Calculated properties

| compound | case | functional | remark | result |
|---|---|---|---|---|
| a free-standing (0001) film of 7 cation layers cut from wurtzite (P63mc) ZnO | 2×2 cell, with 2 × (OH⁻ added on the positive face and H⁺ added on the negative face), doped with 1 Mg for Zn per 36 Å² cell, dopants in the middle layers | PBEsol on r2SCAN+rVV10 geometries | not checked against measurements | solution energy (taking up rock-salt MgO and giving off wurtzite ZnO) 0.189 eV per Mg |
| free-standing TiO2(110) thin film (rutile, P42/mnm, 6 cation layers) | 2×1 cell, bare, doped with 1 Mg for Ti and 1 O vacancy per 38 Å² cell, dopants in the second cation layer | PBEsol on r2SCAN+rVV10 geometries | not checked against measurements | solution energy (taking up rock-salt MgO and giving off rutile TiO2) 1.482 eV per Mg; change on doping in the vacuum-level step (face near the dopants minus far face) -0.65 eV |